Simulation summary

When C4H14F4N2Si (space group P2_1/c) is calculated with r2SCAN+rVV10, the nearest neighbours (N–H) is 1.02 Å, the nearest neighbours (H–C) is 1.09 Å and the nearest neighbours (Si–F) is 1.68 Å.
We ran r²SCAN on Nb3B2As (space group P6_3/mmc) and found that its nearest neighbours (Nb–B) is 2.27 Å and its nearest neighbours (Nb–As) is 2.65 Å.
We ran r²SCAN on TaAgAl (space group P2_1/m) and found that its nearest neighbours (Ta–Al) is 2.70 Å and its nearest neighbours (Ag–Al) is 2.76 Å.
We ran r²SCAN on CaRuPF (space group P4/nmm) and found that its nearest neighbours (Ru–P) is 2.32 Å and its nearest neighbours (Ca–F) is 2.34 Å.